First-principles data

Calculations on Al₂InPt₈ (C2/m) with r²SCAN yield an energy of formation of -0.60 eV per atom.